First-principles data

Ga$_2$AlN$_3$ (Cmc2$_1$), wavelength: 266, thickness: 1000, diameter: 30, bias: 2, gap: HSE06, bands: semilocal by AMSET (on r2SCAN's bands) → μ$_e$ in the photodiode 1083.5 cm² V⁻¹ s⁻¹, μ$_p$ in the photodiode 76.9 cm² V⁻¹ s⁻¹
Cs$_2$BeI$_4$ (P2$_1$/m), wavelength: 170, thickness: 100, diameter: 30, bias: 2, gap: G0W0, bands: semilocal by AMSET (on r2SCAN's bands) → μ$_e$ in the photodiode 14.3 cm² V⁻¹ s⁻¹, μ$_p$ in the photodiode 2.5 cm² V⁻¹ s⁻¹